Computed values

1. rutile GeO<sub>2</sub>, F–N complex (F<sub>O</sub>–N<sub>O</sub>), charge +1, spin 1/2, about C2v symmetry, nucleus: F with 3 Ge at 2.01 to 2.07 Å, part of the defect, 2.46 Å from the atom with the most spin: hybrid DFT (HSE06) (remark: in a test radical the isotropic part was over 25% off the all-electron value) isotropic ¹⁹F hyperfine coupling constant -32.9 MHz, ¹⁹F axial hyperfine parameter (A∥ − a<sub>iso</sub>)/2 3.36 MHz
2. ZrSiO<sub>4</sub> (space group I4<sub>1</sub>/amd), F–vacancy complex (F<sub>O</sub>–Va<sub>Zr</sub>), charge 0, spin 1/2, about C1 symmetry, nucleus: F with 1 Si at 1.62 Å and 1 Zr at 2.48 Å, part of the defect, 3.17 Å from the atom with the most spin: DD-PBE0 on HSE06 geometries (remark: this charge is never the stable one) isotropic ¹⁹F hyperfine coupling constant -0.35 MHz, ¹⁹F axial hyperfine parameter (A∥ − a<sub>iso</sub>)/2 2.78 MHz, site spin magnetisation (Voronoi-cell integration) 0.001 electrons
3. rock-salt MgO, F–Ti complex (F<sub>O</sub>–Ti<sub>Mg</sub>), charge +1, spin 1, about C4v symmetry, nucleus: F with 5 Mg at 2.10 to 2.22 Å and 1 Ti at 2.24 Å, part of the defect, 2.24 Å from the atom with the most spin: r2SCAN on HSE06 geometries (remark: in a test radical the isotropic part was over 25% off the all-electron value) isotropic ¹⁹F hyperfine coupling constant 22.6 MHz, ¹⁹F axial hyperfine parameter (A∥ − a<sub>iso</sub>)/2 -8.28 MHz
4. ordered Hf<sub>0.5</sub>Zr<sub>0.5</sub>O<sub>2</sub> (space group Pc), F–Y complex (F<sub>O</sub>–Y<sub>Hf</sub>), polar orthorhombic phase, Hf and Zr in alternate (001) planes, charge +1, spin 1/2, on the O site with 2 Hf and 1 Zr at a mean 2.11 Å, about C1 symmetry, nucleus: F with 1 Y at 2.20 Å, 1 Zr at 2.21 Å, 1 Hf at 2.23 Å and 1 O at 2.41 Å, part of the defect, 3.17 Å from the atom with the most spin: DD-PBE0 on HSE06 geometries (remark: a lower, rearranged state exists) isotropic ¹⁹F hyperfine coupling constant -0.88 MHz, ¹⁹F axial hyperfine parameter (A∥ − a<sub>iso</sub>)/2 1.36 MHz, site spin magnetisation (Voronoi-cell integration) -0.001 electrons